First-principles data

DD-RSH-CAM gives a vacancy on the P sublattice in B6P (boron subphosphide) (R-3m) a charge-state transition level (+1/0) referenced to the VBM of 1.19 eV, a charge-state transition level (+1/0) under the CBM of 2.17 eV, a charge-state transition level (0/-1) referenced to the VBM of 1.38 eV, a charge-state transition level (0/-1) under the CBM of 1.98 eV, a charge-state transition level (-1/-2) referenced to the VBM of 2.64 eV and a charge-state transition level (-1/-2) under the CBM of 0.72 eV.
DFT-r2SCAN predicts that La6Al2C (Fm-3m) has a crystal binding energy relative to isolated atoms of 4.55 eV per atom, a D(E_F) of 0.51 per eV per atom and a γ_bare of 10.80 mJ/(mol K²).
DFT-r2SCAN predicts that the Mössbauer hyperfine parameters of 193Ir in IrRu3Y2Ge4 (P-4m2) has a quadrupole splitting (QS) at the Ir site of 1.10 mm/s, an EFG tensor eigenvalue V_zz for Ir of 7.11 ×10²¹ V/m² and an asymmetry parameter of the electric field gradient at Ir of 0.00.
r2SCAN+rVV10 with HSE06 band edges predicts that cubic Bi4Si3O12(110) contacted by fcc Rh(110) (remark: this method failed a lab check: a barrier's change between two metals on one substrate) has a Φ_Bn of 2.16 eV.
r2SCAN with HSE06 band edges gives Mg on the Ga site in SrLaGaO4 (strontium lanthanum gallate) (I4mm) (at the allowed chemical potentials that minimize its formation energy) an E_f(q = 0, E_F = E_VBM) of 1.18 eV.
r2SCAN+rVV10 predicts that La6CAs2 (P2_1/c) has a net spin moment of 0.00 μB/atom.
DFT-r2SCAN gives AlCeH6 (R-3) a cell volume per atom of 9.2 Å³ per atom.
DFT-HSE06 gives an interstitial As atom in 2H-molybdenum disulphide (P6_3/mmc) (remark: further charges may be stable) a charge-state transition level (+2/+1) under the CBM of 0.92 eV and a charge-state transition level (+1/-1) referenced to the VBM of 0.53 eV.